Q: What does M06-2X give for tetragonal BaSrTi2Sn4O12 (I4mm) ((001) plane strained biaxially by +1%)?
A: The computed band gap is 5.32 eV.